HSE06-D3(BJ)//r2SCAN+rVV10 predicts that the etch step (*O)3SiF + HF(g) + iPrOH(g) → (*O)2SiF2 + *OH + CH3(CH(CH3)(OH))(g) (HF breaking the Si-O back bond, with iPrOH as the proton's relay) on α-cristobalite SiO2(101) with 4.9 single silanols per nm² (1.63 nm² cell) (remark: not checked against measurements; a better way to the gas may need less) has a desorption energy of the gaseous product of 0.73 eV.